Computed values

tetragonal MoPd$_{8}$ (I4/mmm, tetragonal) by PET-OMat-S (machine-learned potential) => elastic tensor component C$_{44}$ 98.71 GPa, ν$_{VRH}$ 0.324, polycrystalline longitudinal elastic wave velocity v$_{l}$ 4.906 km/s, speed of sound (shear waves, polycrystal) 2.502 km/s, Debye temperature Θ$_{D}$ from the average sound velocity 337.0 K
tetragonal CuIn$_{3}$P$_{2}$Te$_{2}$ (P$\bar{4}$m2, tetragonal) by PBEsol => elastic tensor component C$_{44}$ 33.65 GPa, ν$_{VRH}$ 0.311, polycrystalline longitudinal elastic wave velocity v$_{l}$ 4.081 km/s, speed of sound (shear waves, polycrystal) 2.139 km/s, Debye temperature Θ$_{D}$ from the average sound velocity 236.1 K